Simulation summary

Compound  Theory  Remark  Result
a single Ru adatom at a B step (with a triangular microfacet), with W in every third site of its edge, of Ru(0001)  r2SCAN+rVV10  this method missed its lab check on barriers; the program warned about an electronic state; the slab's magnetism may be an artefact; the added element's arrangement is assumed  hopping barrier on the upper terrace 0.562 eV; hopping barrier along the step's foot 0.652 eV; barrier for descending the step by a hop, from its upper edge 0.677 eV; Ehrlich-Schwoebel barrier by a hop (descent saddle less terrace saddle) 0.072 eV; Ehrlich-Schwoebel barrier by exchange (descent saddle less terrace saddle) 0.234 eV
single Rh adatom at an Cu-substituted A-type step of Rh(111), with every second edge atom replaced by Cu  r2SCAN+rVV10  this method missed its lab check on barriers; the slab's magnetism may be an artefact; the added element's arrangement is assumed  hopping barrier on the upper terrace 0.227 eV; hopping barrier along the step's foot 0.784 eV; Ehrlich-Schwoebel barrier by a hop (descent saddle less terrace saddle) 0.773 eV; Ehrlich-Schwoebel barrier by exchange (descent saddle less terrace saddle) 0.206 eV
Ta adatom at a close-packed W(110) step  GGA-PBEsol  the same calculation in r2SCAN+rVV10 missed its lab check on barriers  hopping barrier on the upper terrace 0.783 eV; hopping barrier along the step's foot 0.782 eV; barrier for descending the step by a hop, from its upper edge 2.091 eV; Ehrlich-Schwoebel barrier by a hop (descent saddle less terrace saddle) 1.776 eV; barrier for descending the step by exchange, from its upper edge 1.304 eV; Ehrlich-Schwoebel barrier by exchange (descent saddle less terrace saddle) 0.990 eV
single Cu adatom at an Mn-substituted B-type step of Cu(111), with every second edge atom replaced by Mn  GGA-PBEsol  the same calculation in r2SCAN+rVV10 missed its lab check on barriers; the added element's arrangement is assumed  hopping barrier on the upper terrace 0.088 eV; hopping barrier along the step's foot 0.495 eV; barrier for descending the step by a hop, from its upper edge 0.598 eV; Ehrlich-Schwoebel barrier by a hop (descent saddle less terrace saddle) 0.418 eV; barrier for descending the step by exchange, from its upper edge 0.110 eV; Ehrlich-Schwoebel barrier by exchange (descent saddle less terrace saddle) -0.069 eV